Calculated properties

formula  symmetry  case  functional  remark  result
TiMoTe₄  P6̄m2  -  r2SCAN+rVV10  doubtful: it includes the strain energy of another functional's geometry  formation energy -0.49 eV per atom
WMo  Cmmm  +1.6% uniaxial strain along [001]  AM05  -  density of electronic states g(E) within roughly 0.2 eV on either side of the Fermi level 0.540 states/eV per atom; Fermi-surface average of vF 7.866 10⁵ m/s; σ_uniaxial (tensile > 0) 5.502 GPa
Be₂Ir₄GaAl  R3̄m  -  r2SCAN  -  density of electronic states g(E) within roughly 0.2 eV on either side of the Fermi level 0.221 states/eV per atom
Hf₃TiS₅Se₃  P3m1  -  optB88-vdW  -  calculated band-gap energy 0.27 eV
In₂GaAlN₄  P3m1  P3m1-ordered, unlike-pair fraction 10%  PBEsol  -  density 6.034 g cm⁻³; average nearest-neighbor distance 1.990 Å; unit-cell edge length a 3.332 Å; cell parameter along the c axis 21.89 Å
TaNb  Cmmm  -  LDA  -  V/N 17.1 Å³ per atom
LiHgP  F4̄3m  biaxially strained by +3% in the (111) plane  LDA  -  V/N 18.9 Å³ per atom
Ga₃Al₃As₅Sb  P3m1  biaxially strained by -2% in the (0001) plane  PET-OMat-S (machine-learned potential)  -  lowest zone-centre optic mode frequency (negative when imaginary) 35.67 1/cm
CaTaFe4  F-43m  -  PBEsol  -  magnetic moment 0.97 μ_B/atom
hexagonal close-packed Os  -  +1% [112̄0] uniaxial strain  PBEsol  -  lowest zone-centre optic mode frequency (negative when imaginary) 166.4 1/cm
Ge2Sb2Te5  Cm  -1% biaxial strain in the (001) plane  SevenNet-l3i5 (machine-learned potential)  -  energy relative to the unstrained structure 1.414 meV atom⁻¹; ⟨σ∥⟩ (tension positive) -0.711 GPa
Nb₂SnO₆  P3̄m1  -  LDA  doubtful: it includes the strain energy of another functional's geometry  formation energy -2.56 eV per atom
HfSn₃O₈  C2/m  with the lattice vectors of HfTi₃O₈  PBE  without LO-TO splitting  ω_max(Γ) 834 1/cm
SnMoSe4  -  sheet, +0.8% uniaxial strain in its plane, at right angles to a shortest lattice vector  PBE  -  unit-cell edge length a 3.432 Å; unit-cell parameter b 6.742 Å; average nearest-neighbor distance 2.593 Å; z_max − z_min of the atomic positions 3.358 Å; shortest bond length from Se to its first coordination sphere 2.528 Å; longest Se–X distance (X = first-shell neighbor) 2.856 Å
GeSi₃O₈  P312  P312-ordered, unlike-pair fraction 38%  PBEsol  -  relative energy vs. P3 ordering -0.514 meV atom⁻¹
ScInN₂  P3̄m1  -  PBEsol  -  calculated smallest direct gap 1.075 eV